Computed values

When SrEu2Al2Ge4 [C2/m] is calculated with DFT (r2SCAN), the cell volume per atom is 23.4 Å³/atom. We ran DFT (r2SCAN) on monoclinic Hf3ZnGa3 [C2/m, No. 12] and found that its cell volume per atom is 17.7 Å³/atom.